First-principles data

Compound, System, Theory, Remark, "Surface reaction energy ΔE, each adsorbate in its own cell [eV]"
AlH(acac)(a) → AlH(a) + acac(a) on ruthenium(0001), acac: acetylacetonate, optB88-vdW//rev-vdW-DF2, this method puts whole depositions too far uphill, 1.11